Calculated properties

When Fe4RuSi5 [Pmma] is calculated with GGA-PBEsol, the formation energy is -0.61 eV/atom.